DFT results

| Compound | System | Method | Remark | Result |
|---|---|---|---|---|
| (101) face of alpha-cristobalite SiO2 with 2.4 O-bound trimethylsilyl groups and 2.4 OH groups per square nanometre | F atom (bonded to Si of the surface) of reacted XeF2 (split into Xe (with no bond to the surface), F (on Si) and CH3F (with CH3 from the slab, with no bond to the surface)), areal coverage of 0.61 per square nanometer | r²SCAN on r²SCAN+rVV10 geometries | one of several forms of this termination; other products may be lower | ground-state q_Bader(F) -0.86 e; final-state Bader charge of F, including the core-hole charge -0.03 e; adsorbate's uptake of Bader electrons in response to core ionisation (overstates the charge transfer) 0.15 |
| polar orthorhombic (Pca21) Hf0.5Zr0.5O2 with Bi on 12.5% of the cation sites and compensating vacancies on 3.12% of the O sites | stress-free, one quasi-random Hf14Zr14Bi4O62 cell, uniform polarization reversal with oxygen crossing the cation planes, through Pbcm | HSE06 on r²SCAN+rVV10 geometries | - | calculated bandgap (at the transition state) 3.6 eV |
| a-InGaZnO (In:Ga:Zn = 1:2:1) | O atom (bonded to 2 Ga and 1 Zn; to 1 In, 2 Ga and 1 Zn without the defect; 3.04 Å from the defect) at interstitial H (charge -1; as H on metal; nearest metals Zn at 1.6 Å, In at 1.9 Å, Ga at 2.8 Å, In at 2.9 Å and In at 2.9 Å) | HSE06 on r²SCAN geometries | such values missed their lab check; a learned potential made the glass; usually not the lowest form at this charge | ¹⁷O NMR quadrupolar coupling parameter C_Q 4.63 MHz |
| dissociation of adsorbed N2 into 2 N adatoms on Rh(111) with NH preadsorbed at 7.9 nm⁻² | surface cell area 1.01 nm² | harmonic transition-state theory on RPBE//rev-vdW-DF2 | the layer rearranges into a higher form than its reference, and a lower one may exist | log10 of the reverse rate coefficient in s⁻¹ per surface site at 300 °C, for unit coverages of the reacting species -1.0; log10 of the reactive sticking coefficient at 300 °C, neglecting site blocking by the layer -41.0 |